Crystal  Space group  System  measured  Method  Workfunction [eV]
tantalum telluride (TaTe5)  Cmcm  (041)-oriented surface  -  vdW-DF-cx  4.41
scandium molybdenum oxide (ScMo2O6)  P4_2/mnm  (100)-oriented surface  -  DFT (r2SCAN)  4.84
HfTaC  Pnma  (001) surface  -  DFT (r2SCAN)  3.86
YRh3  P63/mmc  (11-20) surface  -  r2SCAN+rVV10  3.98
CaPtIn2  Cmcm  (112) surface  -  DFT (r2SCAN)  3.87
orthorhombic rhodium silicide (011)  -  -  -  DFT (r2SCAN)  4.74
ThSi2-type YSi2  I41/amd  (103) surface  YSi2 (phase not stated): work function 3.48 eV (thermionic emission)  r2SCAN+rVV10  4.35
HfZrIr intermetallic  Fmmm  (010)-oriented surface  -  DFT (r2SCAN)  3.59
sodium boride (NaB6)  Pm-3m  (110)-oriented surface  -  DFT (r2SCAN)  4.71
CaPtCu intermetallic  Imma  (011)-oriented surface  -  r2SCAN+rVV10  3.09
nickel palladium silicide (NiPdSi2)  P2_1/m  (110)-oriented surface, spin-paired calculation  -  DFT (r2SCAN)  4.65
K3PdHg2 intermetallic  Pnma  (100)-oriented surface  -  DFT (r2SCAN)  2.50